Calculated properties

Formula & Space group & System & Functional & Remark & Energy of formation [eV] \\
\hline
Al2Ti & I4/mmm & neutral aluminum vacancy (VAl), 27-atom cell, Ti-rich & mBEEF & doubtful: it includes the strain energy of another functional's geometry & 1.2 \\
Mo3WS3Se5 & Cm & neutral molybdenum vacancy (VMo) (next to 4 S and 2 Se), 24-atom cell, from the pure elements & rVV10 & - & 5.0 \\